Simulation summary

[r2SCAN+rVV10//rev-vdW-DF2] CH2CH(a) → C2H2(a) + H(a) on the Al-terminated (001) face of θ-CuAl2 (remark: not checked against measurements): reaction energy relative to isolated adsorbed species, without coadsorbate interactions = 0.89 eV
[r2SCAN+rVV10] hydroxylated ZrO2(-111) in the monoclinic phase, with 4.5 bridging OH/nm², reaction O-H* + HfCl4 → O-HfCl3* + HCl at a full inhibitor layer of butanal (bound by butanal + H* → C4H9O*; 3.0 per nm²), surface cell area 1.33 nm² (remark: not checked against measurements; other bonds change too): E(separated products) − E(separated reactants) = -2.07 eV
[ωB97M-V//r2SCAN+rVV10] Si0.5Ge0.5(100)-(2×1) slab with one Cl adsorbed on each atom of the surface dimers, reaction Cl* + Si2H6 → H* + SiH2(SiH3)Cl, surface cell area 1.22 nm² (remark: not checked against measurements; one random arrangement of the alloy): ΔE_r for forming the adsorbed products from the non-interacting reactants = -0.36 eV, E(separated products) − E(separated reactants) = -0.02 eV, energy cost of desorbing the volatile by-product = 0.34 eV
[HSE06-D3(BJ)//r2SCAN+rVV10] amorphous SiO2 with 4.1 OH/nm², reaction O-[C5H13O2Si]* + HfCp2Me2 → O-Hf(C5H5)2Me* + [C5H13O2Si]Me (HfCp2Me2 = bis(cyclopentadienyl)dimethylhafnium) at a full inhibitor layer of trimethoxy(propyl)silane (bound by Si(nPr)(OMe)3 + H* → SiC5H13O2* + CH4O; 2.8 per nm²), less one molecule per cell,, surface cell area 1.45 nm² (remark: not checked against measurements; one patch of a glass that a learned potential made; the slab has a lower form): ΔE_r for forming the adsorbed products from the non-interacting reactants = -0.26 eV, E(separated products) − E(separated reactants) = -0.40 eV
[rev-vdW-DF2//r2SCAN+rVV10] hydroxylated wurtzite ZnO(0001) (5.6 bridging OH nm⁻²), reaction O-H* + O-GaMe2* → (O)2GaMe* + CH4 (later ligand exchange; following O-H* + GaMe3 → O-GaMe2* + CH4; the grafted Ga is bonded to one O and one OH of the surface), 1.08 nm² supercell (remark: not checked against measurements; may be largely strain; the polar slab has an unscreened field): energy of reaction to the separated products = 0.32 eV, ΔE_rxn (adsorbed products, before desorption) = 0.10 eV, energy needed to release the adsorbed product into the gas phase = 0.23 eV
[optB88-vdW//rev-vdW-DF2] dissociation of adsorbed Mo(cyclo[CCHCHCHCHCH]) into Mo* and cyclo[CCHCHCHCHCH]* on Mo(111) (remark: this method puts whole depositions too far uphill): reaction energy relative to isolated adsorbed species, without coadsorbate interactions = 0.70 eV
[ωB97M-V//r2SCAN+rVV10 with a CCSD(T) cluster correction] hydrogen-passivated silicon (110) surface outside the reaction site, reaction SiH2Cl* + H* → SiH2* + HCl(g) (elimination from an adsorbed fragment; the group's Cl leaves with the other site's H, and its Si atom bonds to that site) at two bonded surface atoms (Si-SiH2Cl and Si-H), 1.25 nm² supercell (remark: not checked against measurements): energy of reaction to the separated products = 2.59 eV, ΔE_rxn (adsorbed products, before desorption) = 2.42 eV, energy needed to release the adsorbed product into the gas phase = 0.16 eV
[rev-vdW-DF2] reaction Hf(N(CH3)2)N* → HfN* + N(CH3)2* on Hf/N-terminated HfN(100) (remark: this method puts whole depositions too far uphill; the program warned about an electronic state): reaction energy relative to isolated adsorbed species, without coadsorbate interactions = 0.63 eV